Simulation summary

Compound  Symmetry  Functional  Calculated E_g [eV]
K3Cu8Te10  Immm  DFT (r2SCAN)  0.00
CsBiTa₂O₇  Pmc2₁, No. 26  hybrid DFT (HSE06)  4.69
Cd₅Se₄I₂  P-4m2, No. 115  DD-r2SCANH with spin-orbit coupling  2.16
BaSrAs2  P-62m  hybrid DFT (HSE06)  0.92
NbSe₂Br₂  C2/m, No. 12  hybrid DFT (HSE06)  1.49
LiMgSCl  Pmc21  hybrid DFT (HSE06)  4.86
KTeO₂F  P2₁/m, No. 11  hybrid DFT (HSE06)  4.46
ordered Ba₀.₅Sr₁.₅Pt  P-4m2, No. 115  r2SCAN+rVV10  0.00